[rev-vdW-DF2] atomic H adsorbed on Ir(111) precovered with 1.9 CH2CHCH2 per nm², 1.03 nm² cell: shortest bond from adsorbate H to surface Ir = 1.60 Å